Relaxed structures from a DFT study of the gas-phase protolysis Sn(N(CH3)2)4 + HCOOH → Sn(N(CH3)2)3(HCOO) + HN(CH3)2

They can include metastable forms and fragments. Learned potentials proposed many of the starting structures.

A free molecule (7 C, 19 H, 3 N, 2 O and 1 Sn atoms, singlet), relaxed in ωB97X-D3(BJ):
32
pbc="F F F"
Sn 0.012 -0.001 0.115
C 2.097 -2.094 -0.331
H 1.413 -2.319 -1.163
H 1.961 -2.875 0.447
H 3.132 -2.185 -0.71
N 1.86 -0.752 0.169
C 2.701 -0.402 1.3
H 2.499 0.628 1.633
H 3.768 -0.456 1.016
H 2.549 -1.068 2.173
C 1.419 2.503 -0.619
H 1.489 3.156 -1.509
H 1.609 3.135 0.272
H 2.222 1.754 -0.692
N 0.122 1.853 -0.578
C -0.994 2.779 -0.531
H -0.966 3.445 -1.414
H -0.976 3.421 0.373
H -1.952 2.243 -0.535
C -2.216 -0.632 -1.703
H -2.579 -1.348 -2.462
H -3.079 -0.316 -1.086
H -1.831 0.251 -2.236
N -1.154 -1.246 -0.919
C -1.601 -2.425 -0.194
H -2.43 -2.212 0.511
H -0.769 -2.865 0.379
H -1.956 -3.193 -0.905
O -0.4 -0.088 2.162
C -1.627 0.318 2.308
H -1.996 0.308 3.353
O -2.33 0.682 1.374

The products' complex (9 C, 26 H, 4 N, 2 O and 1 Sn atoms, singlet), relaxed in ωB97X-D3(BJ):
42
pbc="F F F"
Sn 0.197 -0.113 0.169
C 0.603 2.862 0.591
H 1.611 2.95 1.045
H -0.099 2.695 1.421
H 0.358 3.846 0.143
N 0.514 1.813 -0.402
C 1.464 2.015 -1.481
H 1.218 2.937 -2.043
H 2.511 2.112 -1.128
H 1.443 1.173 -2.188
C 3.143 -0.198 0.645
H 2.931 0.872 0.787
H 3.294 -0.639 1.654
H 4.106 -0.283 0.104
N 2.078 -0.835 -0.101
C 2.283 -2.261 -0.234
H 1.467 -2.718 -0.81
H 3.226 -2.468 -0.776
H 2.342 -2.79 0.742
C -2.793 -0.377 1.51
H -3.783 0.035 1.77
H -2.373 -0.887 2.383
H -2.909 -1.11 0.7
N -1.887 0.685 1.043
C -2.558 1.51 0.024
H -3.486 1.956 0.423
H -1.875 2.292 -0.327
H -2.806 0.86 -0.825
C -1.197 -2.461 -1.188
H -0.489 -3.026 -1.831
H -1.109 -2.856 -0.166
H -2.217 -2.696 -1.556
N -0.966 -1.032 -1.21
C -0.968 -0.486 -2.552
H -0.849 0.608 -2.525
H -0.162 -0.9 -3.194
H -1.93 -0.702 -3.059
O -0.124 -1.685 1.785
C 0.33 -0.922 2.682
H 0.472 -1.323 3.705
O 0.617 0.276 2.439
H -1.63 1.27 1.833

The reactants' complex (9 C, 26 H, 4 N, 2 O and 1 Sn atoms, singlet), relaxed in ωB97X-D3(BJ):
42
pbc="F F F"
Sn 0.241 0.121 -0.307
C -2.38 -0.868 -1.359
H -2.774 -1.276 -2.309
H -2.985 -1.294 -0.536
H -2.542 0.221 -1.379
N -0.966 -1.167 -1.232
C -0.671 -2.589 -1.197
H -1.001 -3.071 -2.137
H -1.17 -3.105 -0.355
H 0.416 -2.751 -1.109
C 0.902 -1.442 2.116
H 0.725 -1.627 3.19
H 1.991 -1.491 1.932
H 0.407 -2.252 1.561
N 0.33 -0.15 1.729
C 0.888 0.954 2.511
H 0.572 0.866 3.566
H 0.527 1.917 2.122
H 1.993 0.969 2.495
C -1.537 2.526 0.128
H -2.417 2.499 -0.547
H -1.788 1.936 1.022
H -1.404 3.578 0.449
N -0.329 2.029 -0.502
C 0.022 2.727 -1.723
H 0.956 2.32 -2.144
H -0.763 2.655 -2.505
H 0.191 3.802 -1.523
C 2.184 -0.555 -2.486
H 2.405 0.336 -3.111
H 3.007 -1.278 -2.645
H 1.257 -1.011 -2.865
N 2.05 -0.233 -1.079
C 3.215 0.422 -0.52
H 3.074 0.616 0.554
H 3.445 1.391 -1.01
H 4.111 -0.22 -0.623
O -2.254 -2.357 1.91
C -2.757 -1.37 2.398
H -3.802 -1.355 2.776
O -2.174 -0.196 2.553
H -1.194 -0.229 2.194
